crystal & space group & system & method & remark & result \\
\hline
orthorhombic FeSe & Cmme & (001) plane strained biaxially by +1.5% & rVV10 & - & density of states within about 0.4 eV of the Fermi level 0.649 states/eV per atom; largest spin moment on one atom 1.997 μB; energy relative to the unstrained cell 1.569 meV/atom; mean in-plane stress, positive in tension 0.916 GPa \\
titanium vanadium tin selenide (Ti$_2$VSnSe$_8$) & P$\bar{3}$m1 & (0001) plane strained biaxially by -3.6% & PBE & - & density of states within about 0.4 eV of the Fermi level 0.403 states/eV per atom; spin polarisation near the Fermi level 23.49 %; largest spin moment on one atom 1.395 μB \\
Fe$_3$CoPt$_8$ intermetallic & P2/m & - & PBEsol & not the ground state & density of states within about 0.4 eV of the Fermi level 0.937 states/eV per atom; spin polarisation near the Fermi level -31.60 %; largest spin moment on one atom 3.133 μB \\
NbCoAl intermetallic & Amm2 & [010] axis strained uniaxially by +0.5% & PBE & - & density of states within about 0.4 eV of the Fermi level 0.941 states/eV per atom \\
MgIr$_6$Ga$_6$ intermetallic & P6/mmm & - & PBE & - & density of states within about 0.4 eV of the Fermi level 0.624 states/eV per atom \\
niobium molybdenum tantalum sulfide (NbMo$_2$TaS$_8$) & P$\bar{6}$m2 & at 2 gigapascals & r2SCAN+D3(BJ) & doubtful & density of states within about 0.4 eV of the Fermi level 0.329 states/eV per atom \\
ordered Ta$_{0.5}$Nb$_{0.5}$C & P$\bar{6}$ & [0001] axis strained uniaxially by +2.25% & PBEsol & - & density of states within about 0.4 eV of the Fermi level 0.543 states/eV per atom \\
hafnium niobium titanium oxide (HfNbTi$_2$O$_8$) & Pmmm & at 4 gigapascals & PBEsol & - & density of states within about 0.4 eV of the Fermi level 0.389 states/eV per atom \\
TaNbN2 & Imm2 & - & PBE & - & density of states within about 0.4 eV of the Fermi level 0.089 states/eV per atom; energy relative to the P-6m2 order with 25% unlike pairs 0.515 meV/atom \\
MoReS$_3$Se & P$\bar{6}$m2 & +3% biaxial strain in (0001), no Poisson relaxation & WC & - & density of states within about 0.4 eV of the Fermi level 0.495 states/eV per atom \\
CuAsO & Pnma & - & LDA & - & density of states within about 0.4 eV of the Fermi level 0.161 states/eV per atom \\
palladium silicide (Pd$_2$Si) & Pnnm & - & AM05 & - & density of states within about 0.4 eV of the Fermi level 0.429 states/eV per atom \\
Pd$_4$Cu$_5$Sn$_3$ intermetallic & P3m1 & - & PBEsol & - & density of states within about 0.4 eV of the Fermi level 0.343 states/eV per atom \\
W2MoCrC4 & Pmm2 & Pmm2 order with 67% unlike pairs & WC & - & density of states within about 0.4 eV of the Fermi level 0.239 states/eV per atom; energy relative to the Pmm2 order with 44% unlike pairs -8.124 meV/atom \\
W3VS7Se & P3m1 & +1.2% biaxial strain in the (0001) plane & PBE+D3(BJ) & - & density of states within about 0.4 eV of the Fermi level 0.174 states/eV per atom; spin polarisation near the Fermi level -24.96 %; largest spin moment on one atom 0.689 μB; energy relative to the unstrained cell 4.096 meV/atom; mean in-plane stress, positive in tension 3.204 GPa \\
tin titanium niobium sulfide (SnTiNb$_2$S$_8$) & P3m1 & - & LDA & - & density of states within about 0.4 eV of the Fermi level 0.365 states/eV per atom \\